Computed values

formula & space group & case & functional & result & experiment \\
\hline
BaMn$_{2}$Sn$_{2}$ & I4/mmm & +1.5% shear strain between [100] and [001] & HISS & D(E) averaged from about 0.2 eV below to about 0.2 eV above E$_{F}$ 0.109 states/eV per atom; largest atomic spin magnetic moment 4.647 Bohr magnetons; strain-induced change in total energy 0.752 meV/atom; tangential stress 0.576 GPa & - \\
FeGaGe & F$\bar{4}$3m & - & HISS & D(E) averaged from about 0.2 eV below to about 0.2 eV above E$_{F}$ 0.639 states/eV per atom; average v$_{F}$ 6.108 10⁵ m/s & - \\
RuPt3Ni2 & P3m1 & - & GGA-PBEsol & D(E) averaged from about 0.2 eV below to about 0.2 eV above E$_{F}$ 1.654 states/eV per atom; electron spin polarization in an energy window around E$_{F}$ -40.43 %; isotropic shear modulus μ (Hill approximation) 78.44 GPa; Young's modulus (Voigt–Reuss–Hill average) 214.3 GPa; c$_{11}$ 423.0 GPa; c$_{12}$ 200.6 GPa & - \\
BaRhAs2 & R-3m & - & optB88-vdW & D(E) averaged from about 0.2 eV below to about 0.2 eV above E$_{F}$ 0.519 states/eV per atom; average v$_{F}$ 4.666 10⁵ m/s & - \\
MgHfZrPd & P4mm & - & r²SCAN & D(E) averaged from about 0.2 eV below to about 0.2 eV above E$_{F}$ 0.524 states/eV per atom; average v$_{F}$ 4.842 10⁵ m/s; Drude plasma energy ħω_p averaged over directions 4.325 eV; in-plane Drude plasma frequency 4.611 eV; bare c-axis plasma frequency ω$_{p}$,c 3.688 eV; product of resistivity and electron mean free path, averaged over directions 14.32 10⁻¹⁶ Ω m² & - \\
MgZrTa & Cmme & - & HSE12 & D(E) averaged from about 0.2 eV below to about 0.2 eV above E$_{F}$ 0.723 states/eV per atom & - \\
TaTi$_{3}$C$_{2}$Si$_{2}$ & Pmm2 & - & HSE & D(E) averaged from about 0.2 eV below to about 0.2 eV above E$_{F}$ 0.354 states/eV per atom & - \\
zinc silicon arsenide & R3m & +1% biaxial strain in the (11-20) plane & WC & D(E) averaged from about 0.2 eV below to about 0.2 eV above E$_{F}$ 0.150 states/eV per atom; average v$_{F}$ 4.264 10⁵ m/s & - \\
InAl$_{3}$N$_{2}$As$_{2}$ & P3m1 & +1.2% shear strain between [1-100] and [11-20] & SOGGA & D(E) averaged from about 0.2 eV below to about 0.2 eV above E$_{F}$ 0.095 states/eV per atom; strain-induced change in total energy 0.301 meV/atom; tangential stress 0.429 GPa & - \\
BaAgCu & P-6m2 & - & vdW-DF2 & D(E) averaged from about 0.2 eV below to about 0.2 eV above E$_{F}$ 0.389 states/eV per atom; average v$_{F}$ 5.859 10⁵ m/s & - \\
Pb$_{2}$TeSe$_{4}$S$_{2}$ & C2 & - & rVV10 & D(E) averaged from about 0.2 eV below to about 0.2 eV above E$_{F}$ 0.506 states/eV per atom & - \\
B2 CoFe & Pm-3m & -1% biaxial strain in the (111) plane & mTASK & D(E) averaged from about 0.2 eV below to about 0.2 eV above E$_{F}$ 0.165 states/eV per atom; average v$_{F}$ 11.24 10⁵ m/s; electron spin polarization in an energy window around E$_{F}$ 39.25 %; largest atomic spin magnetic moment 3.124 Bohr magnetons & unstrained CoFe (Pm-3m): ordered moment = 2.9 μB (for Fe, ordered alloy, neutron diffraction and magnetometer) \\